Simulation summary

According to r2SCAN+rVV10, CuMo$_3$Te$_6$ (P3m1) (remark: the magnetic order is undecided) has a largest atom-resolved magnetic moment of 0.30 μ_B, a spontaneous magnetization of 0.02 T and an absolute spin polarisation at the Fermi level of 5 %.
At the OFR2 level, Fe$_3$Zn (Fm$\bar{3}$m) shows a largest atom-resolved magnetic moment of 2.57 μ_B, a spontaneous magnetization of 1.80 T, an absolute spin polarisation at the Fermi level of 57 % and a ferromagnetic stabilization energy relative to the lowest competing magnetic order of 83 meV per magnetic atom.
According to r2SCAN, CuMn2Te6 (Pbca) has a largest atom-resolved magnetic moment of 4.30 μ_B, a spontaneous magnetization of 0.00 T, an absolute spin polarisation at the Fermi level of 0.00 % and a ferromagnetic stabilization energy relative to the lowest competing magnetic order of -29 meV per magnetic atom.
At the r2SCAN+rVV10 level, Ge$_7$Ni$_{22}$Se$_4$ (Amm2) (remark: the magnetic order is undecided) shows a largest atom-resolved magnetic moment of 0.19 μ_B, a spontaneous magnetization of 0.01 T, an absolute spin polarisation at the Fermi level of 6 % and a ferromagnetic stabilization energy relative to the lowest competing magnetic order of 0.0 meV per magnetic atom.
At the r2SCAN level, AgAuPt$_4$ (Cm) (remark: the magnetic order is undecided) shows a largest atom-resolved magnetic moment of 0.19 μ_B, a spontaneous magnetization of 0.06 T, an absolute spin polarisation at the Fermi level of 10 % and a ferromagnetic stabilization energy relative to the lowest competing magnetic order of 0.0 meV per magnetic atom.
According to r2SCAN+rVV10, Cs$_3$Mn$_2$Se$_4$ (Cmcm) has a largest atom-resolved magnetic moment of 4.13 μ_B, a spontaneous magnetization of 0.00 T and a ferromagnetic stabilization energy relative to the lowest competing magnetic order of -176 meV per magnetic atom.
At the r2SCAN level, O$_7$P$_2$V (C2/c) shows a largest atom-resolved magnetic moment of 0.71 μ_B, a spontaneous magnetization of 0.00 T and a ferromagnetic stabilization energy relative to the lowest competing magnetic order of -1 meV per magnetic atom.
At the r2SCAN level, Hf$_{15}$N$_{15}$O$_9$Ti (R3) (remark: the magnetic order is undecided) shows a largest atom-resolved magnetic moment of 0.70 μ_B, a spontaneous magnetization of 0.02 T and a ferromagnetic stabilization energy relative to the lowest competing magnetic order of 0.0 meV per magnetic atom.
At the r2SCAN level, Fe10GaB3 (Fm-3m) shows a largest atom-resolved magnetic moment of 2.57 μ_B, a spontaneous magnetization of 1.83 T, an absolute spin polarisation at the Fermi level of 26 % and a ferromagnetic stabilization energy relative to the lowest competing magnetic order of 163 meV per magnetic atom.
According to r2SCAN+U+rVV10, Cu$_{19}$O$_{20}$ (P$\bar{1}$) has a largest atom-resolved magnetic moment of 0.64 μ_B, a spontaneous magnetization of 0.00 T, an absolute spin polarisation at the Fermi level of 0.00 % and a ferromagnetic stabilization energy relative to the lowest competing magnetic order of -34 meV per magnetic atom.
At the r2SCAN level, CoGe$_2$Tc$_5$ (Amm2) shows a largest atom-resolved magnetic moment of 1.86 μ_B, a spontaneous magnetization of 0.00 T, an absolute spin polarisation at the Fermi level of 0.00 % and a ferromagnetic stabilization energy relative to the lowest competing magnetic order of -8 meV per magnetic atom.
According to PBEsol, As$_2$Na$_2$Ta (Ibam) (remark: the magnetic order is undecided) has a largest atom-resolved magnetic moment of 0.15 μ_B, a spontaneous magnetization of 0.00 T, an absolute spin polarisation at the Fermi level of 0.00 % and a ferromagnetic stabilization energy relative to the lowest competing magnetic order of -2 meV per magnetic atom.
According to r2SCAN, NiCoN (P4/mmm) has a largest atom-resolved magnetic moment of 1.33 μ_B, a spontaneous magnetization of 0.00 T, an absolute spin polarisation at the Fermi level of 0.00 % and a ferromagnetic stabilization energy relative to the lowest competing magnetic order of -39 meV per magnetic atom.
According to r2SCAN+rVV10, KZr2Se4 (Cmcm) (remark: the magnetic order is undecided) has a largest atom-resolved magnetic moment of 0.14 μ_B, a spontaneous magnetization of 0.03 T and an absolute spin polarisation at the Fermi level of 47 %.
At the SCAN level, corundum-type V2O3 (R-3c) (remark: the magnetic order is undecided) shows a largest atom-resolved magnetic moment of 1.40 μ_B and a spontaneous magnetization of 0.00 T. In the lab, V2O3 (R-3c) shows an ordered moment of 1.2 μB (for V).
According to r2SCAN, Co2CuTe (P-3m1) (remark: the magnetic order is undecided) has a largest atom-resolved magnetic moment of 2.08 μ_B, a spontaneous magnetization of 0.67 T, an absolute spin polarisation at the Fermi level of 50 % and a ferromagnetic stabilization energy relative to the lowest competing magnetic order of 0.0 meV per magnetic atom.